Calculated properties

* Sc$_{2}$N in No. 186, +3.6% biaxial strain in the (11-20) plane, other dimensions held: DFT-r2SCAN average nearest-neighbor distance ⟨d$_{NN}$⟩ 2.233 Å, shortest N–X distance (X in the first shell) 2.220 Å, longest N bond length in the first coordination shell 2.314 Å
* Mg$_{2}$YSi$_{2}$ in No. 123, +1.6% biaxial strain in the (001) plane, other dimensions held: DFT-r2SCAN average nearest-neighbor distance ⟨d$_{NN}$⟩ 2.656 Å, shortest Y–X distance (X in the first shell) 3.208 Å, longest Y bond length in the first coordination shell 3.208 Å
* strontium carbide in No. 12, on the lattice of CaC2: DFT-PBEsol average nearest-neighbor distance ⟨d$_{NN}$⟩ 1.696 Å, avg. NN distance at the Sr site (9 neighbors) 2.689 Å
* Cu$_{2}$TeBr$_{6}$ in No. 148, -2.4% uniaxial strain along [1-100]: HSE06+D3 average nearest-neighbor distance ⟨d$_{NN}$⟩ 2.409 Å, shortest Te–X distance (X in the first shell) 2.716 Å, longest Te bond length in the first coordination shell 2.728 Å
* LiMoOsAl in F-43m, +2.4% biaxial strain in the (001) plane, other dimensions held: DFT-r2SCAN average nearest-neighbor distance ⟨d$_{NN}$⟩ 2.657 Å, shortest Li–X distance (X in the first shell) 2.657 Å, longest Li bond length in the first coordination shell 2.657 Å
* AgNa$_{2}$LaI$_{6}$ in No. 146, on the lattice of KNa2LaI6: DFT-r2SCAN average nearest-neighbor distance ⟨d$_{NN}$⟩ 3.023 Å, avg. NN distance at the Ag site (6 neighbors) 3.630 Å
* RbNaAsH in P3m1, on the lattice of CsNaAsH: DFT-r2SCAN average nearest-neighbor distance ⟨d$_{NN}$⟩ 2.320 Å, avg. NN distance at the Rb site (3 neighbors) 3.172 Å
* titanium nitride in No. 63, on the lattice of MoN: DFT-r2SCAN average nearest-neighbor distance ⟨d$_{NN}$⟩ 2.172 Å, avg. NN distance at the Ti site (6 neighbors) 2.174 Å
* RbGaC$_{2}$O$_{6}$ in No. 148, on the lattice of RbAlC2O6: DFT-r2SCAN average nearest-neighbor distance ⟨d$_{NN}$⟩ 1.500 Å, avg. NN distance at the Ga site (6 neighbors) 1.958 Å
* Y$_{5}$SbP$_{4}$ in No. 71, +4.5% shear strain between [010] and [001]: DFT-r2SCAN average nearest-neighbor distance ⟨d$_{NN}$⟩ 2.843 Å, shortest P–X distance (X in the first shell) 2.802 Å, longest P bond length in the first coordination shell 2.935 Å
* V2Au in C2/m, -2.4% uniaxial strain along [001], other dimensions held: DFT-r2SCAN average nearest-neighbor distance ⟨d$_{NN}$⟩ 2.535 Å, shortest Au–X distance (X in the first shell) 2.700 Å, longest Au bond length in the first coordination shell 3.223 Å
* LaYCuZn in No. 216, on the lattice of LaYAgZn: DFT-r2SCAN average nearest-neighbor distance ⟨d$_{NN}$⟩ 3.208 Å, avg. NN distance at the Cu site (8 neighbors) 3.208 Å
* hexagonal titanium diboride, -2.25% uniaxial strain along [11-20], other dimensions held: DFT-r2SCAN average nearest-neighbor distance ⟨d$_{NN}$⟩ 1.931 Å, shortest Ti–X distance (X in the first shell) 2.354 Å, longest Ti bond length in the first coordination shell 2.377 Å
* NaGaSe$_{2}$O$_{8}$ in No. 12, on the lattice of AgGaSe2O8: DFT-r2SCAN average nearest-neighbor distance ⟨d$_{NN}$⟩ 1.730 Å, avg. NN distance at the Na site (6 neighbors) 2.516 Å
* RbAlTe$_{2}$ in No. 15, on the lattice of CsAlTe2: DFT-r2SCAN average nearest-neighbor distance ⟨d$_{NN}$⟩ 2.971 Å, avg. NN distance at the Rb site (8 neighbors) 4.056 Å
* FeAgNi in No. 107, on the lattice of FeRhNi: DFT-PBEsol average nearest-neighbor distance ⟨d$_{NN}$⟩ 2.440 Å, avg. NN distance at the Ag site (12 neighbors) 2.620 Å
* In2STe2 in Cc: DFT-r2SCAN average nearest-neighbor distance ⟨d$_{NN}$⟩ 2.583 Å, a-axis length 12.87 Å, length of lattice vector b 7.425 Å, unit-cell edge length c 8.425 Å, conventional unit-cell parameter β 121.2 degrees, average nearest-neighbor distance for indium atoms 2.420 Å
* Ca$_{2}$SbI in No. 166, on the lattice of Pb2SbI: DFT-r2SCAN average nearest-neighbor distance ⟨d$_{NN}$⟩ 3.222 Å, avg. NN distance at the Ca site (6 neighbors) 3.332 Å
* Zn$_{3}$InAlS$_{6}$ in No. 160, on the lattice of Zn3GaAlS6: r2SCAN+D3(BJ) average nearest-neighbor distance ⟨d$_{NN}$⟩ 2.302 Å, avg. NN distance at the In site (4 neighbors) 2.428 Å
* La$_{3}$Zn$_{2}$Ga in No. 123, +1.5% biaxial strain in the (100) plane, other dimensions held: DFT-r2SCAN average nearest-neighbor distance ⟨d$_{NN}$⟩ 3.273 Å, shortest La–X distance (X in the first shell) 3.258 Å, longest La bond length in the first coordination shell 3.329 Å
* YPdSn in No. 189, on the lattice of LaPdSn: DFT-PBEsol average nearest-neighbor distance ⟨d$_{NN}$⟩ 2.937 Å, avg. NN distance at the Y site (11 neighbors) 3.254 Å
* TlBiCl6 in P312, on the lattice of InBiCl6: HSE06+D3 average nearest-neighbor distance ⟨d$_{NN}$⟩ 2.614 Å, avg. NN distance at the Tl site (6 neighbors) 2.599 Å
* GaBiO$_{4}$ in No. 65, +6.75% shear strain between [100] and [001]: DFT-r2SCAN average nearest-neighbor distance ⟨d$_{NN}$⟩ 1.976 Å, shortest Ga–X distance (X in the first shell) 1.949 Å, longest Ga bond length in the first coordination shell 2.079 Å
* Al$_{5}$P$_{2}$AsBi$_{2}$ in No. 119, on the lattice of Al5P2AsSb2: DFT-HSE06 average nearest-neighbor distance ⟨d$_{NN}$⟩ 2.482 Å, avg. NN distance at the Bi site (4 neighbors) 2.645 Å
* NiTe in Cmcm, on the lattice of PtTe: DFT-r2SCAN average nearest-neighbor distance ⟨d$_{NN}$⟩ 2.513 Å, avg. NN distance at the Ni site (6 neighbors) 2.636 Å
* Co2IrSi3 in P4/mmm, on the lattice of Ru2IrSi3: DFT-r2SCAN average nearest-neighbor distance ⟨d$_{NN}$⟩ 2.521 Å, avg. NN distance at the Co site (8 neighbors) 2.506 Å
* TiSn$_{3}$S$_{6}$Se$_{2}$ in No. 12, on the lattice of HfSn3S6Se2: DFT-r2SCAN average nearest-neighbor distance ⟨d$_{NN}$⟩ 2.548 Å, avg. NN distance at the Ti site (6 neighbors) 2.534 Å
* ZrNbN$_{2}$ in No. 123, +2.25% shear strain between [110] and [001]: DFT-r2SCAN average nearest-neighbor distance ⟨d$_{NN}$⟩ 2.248 Å, shortest N–X distance (X in the first shell) 2.248 Å, longest N bond length in the first coordination shell 2.252 Å
* HgIn$_{4}$As$_{4}$Se in No. 160, on the lattice of HgIn4As4S: DFT-r2SCAN average nearest-neighbor distance ⟨d$_{NN}$⟩ 2.605 Å, avg. NN distance at the Se site (4 neighbors) 2.684 Å
* PbCdSnS$_{3}$ in No. 156, +1.5% biaxial strain in the (0001) plane, other dimensions held: DFT-HSE06 average nearest-neighbor distance ⟨d$_{NN}$⟩ 2.825 Å, shortest S–X distance (X in the first shell) 2.713 Å, longest S bond length in the first coordination shell 3.081 Å
* Cu$_{2}$Lu$_{2}$STe$_{3}$ in No. 5, on the lattice of Cu2In2STe3: DFT-r2SCAN average nearest-neighbor distance ⟨d$_{NN}$⟩ 2.446 Å, avg. NN distance at the Lu site (4 neighbors) 2.773 Å
* MgSnTe in F-43m, on the lattice of MgPtTe: DFT-PBEsol average nearest-neighbor distance ⟨d$_{NN}$⟩ 2.741 Å, avg. NN distance at the Sn site (8 neighbors) 2.741 Å